{"formula": "rhombohedral ordered MnSe0.5S0.5", "sg": "R3m, #160", "xc": "HSE06 hybrid DFT", "calculated lowest direct bandgap [eV]": 3.05}